DFT-PBEsol predicts that a (001) film of PtAl (about 7 Å thick, with Ni for the outermost Al) has a workfunction of 5.14 eV. DFT-PBEsol gives Ga-site Zn in InGaAl2O6 (indium gallium aluminum oxide) (#146) (sublattice concentration 1/4) a substitution energy E_sub of 2.99 eV. PBE+D3(BJ) gives a 2D form of In2SeS (#160) (3-layer stack) (remark: doubtful) an ionisation energy of 5.93 eV. DFT-PBE predicts that F substituting for H in BaGa2H2 (P-3m1) (1 in 12) has a substitution energy E_sub of -3.85 eV. DFT-PBE gives CoSbO4 (#119) (remark: doubtful) a magnetization M of 0.17 μ_B/atom. PBE+D3(BJ) gives Ag-site Pb in CsAgO (cesium silver oxide) (#139) (8.33% Pb-doped) a cell spin magnetic moment of 1 Bohr magnetons and a max. atomic spin moment ms of 0.703 Bohr magnetons. DFT-PBE predicts that the (111) surface plane of Cs2GeCl6 (#225) (11.4-Å-thick slab) (remark: doubtful: it includes the strain energy of another functional's geometry) has a surface energy σ of 0.01 J/m². PBE+D3(BJ) predicts that a 2D form of BiSb3Se2Te4 (#8) (layer count 1) has an electron affinity of 4.27 eV. DFT (LDA) predicts that Al2NP (#156) (remark: doubtful) has a single-crystal elastic constant C44 of 54.55 GPa, a Poisson's ratio (Voigt–Reuss–Hill average) of 0.279, a Vickers hardness (empirical model) of 9.322 GPa, a speed of sound (longitudinal, polycrystalline) of 8.451 km s⁻¹, a vt (polycrystal) of 4.682 km s⁻¹ and a θD from the mean sound velocity of 635.6 K. DFT-PBEsol gives a neutral vacant Ba site (site 1 of 2) in Ba3ZrHf2O9 (barium zirconium hafnium oxide) (#123) (30-atom simulation cell) a max. atomic spin moment ms of 0.133 Bohr magnetons. DFT (LDA) gives the (11-20) surface plane of CaGaAl2As (calcium gallium aluminum arsenide) (#156) (8.5-Å-thick slab) (remark: doubtful: it includes the strain energy of another functional's geometry) a surface energy σ of 0.83 J/m². DFT-HSE06 predicts that HgS (mercury sulfide) (#186) has a computed smallest direct gap of 0.466 eV. Measurements on HgS (α (cinnabar, hexagonal), P3121) find a band gap of 2.0 eV. DFT-PBEsol predicts that PtPd2NiSi4 (platinum palladium nickel silicide) (#6) has a density ρ of 8.604 g cm⁻³, an average distance from each atom to its closest neighbor of 2.372 Å, a unit-cell parameter a of 5.453 Å, a lattice parameter b of 3.471 Å, a c of 5.903 Å and a lattice angle β of the conventional cell of 90.26 deg. r2SCAN+rVV10 predicts that I substituting for Se (site 1 of 2) in Ge4SSe2Te (Pm) (1 in 8) (remark: doubtful: it includes the strain energy of another functional's geometry) has a substitution energy E_sub of 0.95 eV. PET-OMat-S (machine-learned potential) predicts that the (110) surface plane of HfZrNbN3 (hafnium zirconium niobium nitride) (#107) (4.5-Å-thick slab) has a surface energy σ of 1.11 J/m². PBEsol+D3 predicts that S-site Cl (next to 2 Cd and 2 Hg) in Cd2HgS3 (cadmium mercury sulfide) (#8) (sublattice concentration 1/15) (remark: doubtful: it includes the strain energy of another functional's geometry) has a substitution energy E_sub of 0.74 eV.